Simulation summary

| compound | system | theory | remark | shortest Ru_ads–Ru_surf distance [angstrom] | minimum adsorbate–surface C–Ru distance [angstrom] | minimum adsorbate–surface O–Ru distance [angstrom] | r_max(Ru–C), adsorbate-internal bonds [angstrom] | longest C–C bond in the adsorbed species [angstrom] | r(Ru–O) within the adsorbate [angstrom] |
|---|---|---|---|---|---|---|---|---|---|
| Ru(chd)(CO)3 adsorbed on Ru(10-15) precovered with 5.9 O per nm² | 1.69 nm² cell, chd: 1,3-cyclohexadiene | rev-vdW-DF2 | a ligand is bound by another atom than usual; the layer rearranges into a higher form than its reference, and a lower one may exist; an adsorbed state may be short-lived; the search may have missed a lower arrangement of the layer | 2.85 | 1.97 | 2.14 | 2.54 | 1.54 | 2.34 |